Computed values

Calculations on Cr3Rh4Ge [I4/mmm] with r2SCAN + SOC yield an orbital moments (spins along c, Rh) of 0.007 μB and an orbital moments (spins along a, Rh) of 0.007 μB.